Computed values

rev-vdW-DF2 gives W2O3S3 (space group Cmm2) (remark: doubtful) an electronic density of states near the Fermi level (within about 0.2 eV) of 0.044 states/eV per atom.